Simulation summary

At the SevenNet-0 (machine-learned potential) level, CMoSiW [P31m] shows an enthalpy of formation of -0.22 eV per atom.
When O3Ti2 (R-3c) is measured, the formation enthalpy is -1520.9 kJ/mol (β, 298 K). At the DFT-PBEsol level, corundum-type O<sub>3</sub>Ti<sub>2</sub> shows an enthalpy of formation of -3.01 eV per atom.
At the PBE+D3(BJ) level, a freestanding sheet of PtSe<sub>6</sub>SnTi [Cm] (1L) shows an enthalpy of formation of -0.47 eV per atom.
At the DFT-PBE level, AlAsIn<sub>5</sub>NSb<sub>4</sub> [Pm] shows an enthalpy of formation of 0.00 eV per atom.
At the DFT-PBEsol level, CSiSnTi [P3m1] (remark: doubtful: it includes the strain energy of another functional's geometry) shows an enthalpy of formation of 0.65 eV per atom.
At the DFT-PBE level, B<sub>2</sub>FeNi [Pmn2<sub>1</sub>] shows an enthalpy of formation of -0.33 eV per atom.
At the DFT-r2SCAN level, Ga4SbAs3 [P-43m] shows an enthalpy of formation of -0.37 eV per atom.
According to PET-MAD-S 1.6 (machine-learned potential), AgBr<sub>4</sub>Cu<sub>3</sub> [P-43m] has an enthalpy of formation of -0.44 eV per atom.